Computed values

formula & system & method & remark & result \\
\hline
amorphous mixed oxide of indium, gallium and zinc in the atomic proportions 5:1:6 & Ga atom (bonded to 4 O; 2.68 Å from the defect) at interstitial H (charge -1; as a hydroxyl; nearest metals Zn at 2.5 Å, In at 2.6 Å, In at 2.6 Å, Ga at 2.7 Å and Zn at 2.9 Å) & HSE06 on r2SCAN geometries & such values missed their lab check; a learned potential made the glass; it may ionize in a larger cell; metals trap two of the electrons, and in HSE06 such forms are almost never as stable as charge +1 & ⁷¹Ga C_Q 17.1 MHz \\
amorphous-phase Ga$_{2}$O$_{3}$ & Ga atom (bonded to 4 O; 3.52 Å from the defect) at an O vacancy holding one H (charge -1; as H on metal; the missing O was bonded to 3 Ga; nearest metals Ga at 1.3 Å, Ga at 1.6 Å, Ga at 2.6 Å, Ga at 3.5 Å and Ga at 3.5 Å) & r2SCAN & such values missed their lab check; a learned potential made the glass; metals trap two of the electrons, and in HSE06 such forms are almost never as stable as charge +1 & ⁷¹Ga C_Q -21.1 MHz; EFG asymmetry parameter η 0.57 \\